DFT results

α-cristobalite SiO2 (101) with silanol number αOH = 4.9 nm⁻² (single silanols), surface O atom (bonded to H and Si, and to La of the adsorbate; 0.1 Å above the adsorbate-free surface's top heavy atom) beside the adsorbed product of the step La-O-H* + HfCl4 → La-O-HfCl3* + HCl (earlier: LaCp3 binds at O-H and loses Cp as CpH, then H2O replaces the grafted group's Cp with OH, releasing CpH (twice)), coverage 0.61 per nm²; r2SCAN+rVV10 (remark: the product may have lower forms); O–H bond length 0.96 Å; O–Si bond length 1.64 Å; bond length between surface O and adsorbate La 2.69 Å